Crystal & Symmetry & System & Functional & Computed electronic band gap [eV] \\
\hline
MgCd2S2Se & I-4m2 & +2.4% biaxial strain in the (001) plane & TASK & 2.92 \\